Calculated properties

When In3Al3As4P2 (space group Cm) (at 0.5 gigapascals) is calculated with GW (G0W0@r2SCAN), the computed band gap is 1.79 eV.
We ran GLLB-SC on Ga2S3 (space group Cm) (+1.6% axial strain along [001] at fixed cross-section) and found that its computed band gap is 2.94 eV. When unstrained Ga2S3 (Cc) is measured, the band gap is 3.2 eV.